Calculations on SnCd4S2Te3 (I4mm) with vdW-DF yield a density of states within about 0.2 eV of the Fermi level of 0.189 states/eV per atom.
With PBEsol, we obtain for GaAlAs2 (Cm) a formation energy of -0.36 eV/atom.
With PBEsol+U, we obtain for KMnCl3 (Pm-3m) (under biaxial strain of -1% in the (111) plane) a largest spin moment on one atom of 4.548 μB, an energy relative to the unstrained cell of 0.888 meV/atom and a mean in-plane stress, positive in tension of -0.571 GPa. Experiment gives unstrained KMnCl3 (α, Pnma) an ordered moment of 4.6 μB (for Mn).
Calculations on Fe3N2 (I4/mmm) (spins alternating (110) planes) with MS-B86bl yield a volume of 9.6 Å³/atom.